Computed values

crystal & space group & system & method & remark & result \\
\hline
wurtzite gallium(III) nitride & P63mc & point defect Sn_Ga & DD-RSH-CAM & this method missed its lab check & highest stable charge 1 e; lowest stable charge 0.00 e \\
2H-MoS2 & P63/mmc & Au on Mo's site & HSE06 & - & emission width at 300 K (electron capture at charge 0) 0.16 eV \\
aluminium & Fm-3m & brittle cleavage parallel to the (310) crystallographic plane, cut across the 0.63 Å interlayer gap & r2SCAN & - & density of broken bonds 55.7 per nm²; longitudinal elastic stiffness along the plane's normal 148 GPa \\
C substitutional at the Se site of freestanding single-layer 1T-SnSe2 & - & - & HSE06 & depends on the cell's size; the same atoms are lower as another defect; not checked against measurements & formation energy when neutral (from graphite and solid Se) 4.60 eV \\
a-In–Ga–Zn–O with cation ratio In:Ga:Zn = 1:3:2 & - & Ga atom (bonded to 4 O; 3.58 Å from the defect) at interstitial H (charge +1; as a hydroxyl; nearest metals Ga at 2.5 Å, Zn at 2.7 Å, In at 2.8 Å, Ga at 3.4 Å and Ga at 3.4 Å) & r2SCAN & not checked against measurements; a learned potential made the glass; without the cell's charged background, about 0.2 eV higher per unit of positive charge; with the core hole its sign may differ & initial-state Ga 1s binding-energy shift (relative to its element's mean in the defect-free film) 0.32 eV; initial-state Ga 1s binding-energy shift (relative to the same atom without the defect) -0.10 eV \\
α-cristobalite SiO2(101) with 4.9 single silanols per nm² & - & Mg atom (in C6H18HfMgN3O; bonded to O and N, and to 2 O of the surface) of the adsorbed product of the step Mg-O-H* + Hf(NMe2)4 → Mg-O-Hf(NMe2)3* + HNMe2 (earlier: MgCp2 binds at O-H and loses Cp as CpH, then H2O replaces the grafted group's Cp with OH, releasing CpH), coverage 0.61 per nm² & r2SCAN ΔSCF on r2SCAN+rVV10 geometries & its lab check passed, but had no case like this; its calibration, in a metal, may not carry over; the product may have lower forms & core-level Mg 2p3/2 binding energy (from the vacuum level of the adsorbate-free surface, calibrated to one measured line) 55.74 eV \\
β-Si3N4 & P63/m & Zn on Si's site, charge -1, spin 1/2, about Cs symmetry, nucleus: Si with 4 N at 1.73 to 1.74 Å, 3.33 Å from the atom with the most spin, mean of 2 alike & PBEsol on HSE06 geometries & - & net spin on the atom (in its Voronoi cell) 0.001 electrons \\
(110) face of bare molybdenum & - & ordered monolayer of the thiol C11H24S (R-SH → RS* + ½ H2, R = undecyl), 4.09 molecules per square nanometre, with 2 in the computational cell & rev-vdW-DF2 & this kind of calculation missed its lab check; such changes were mostly too negative & change in work function on coating -1.85 eV \\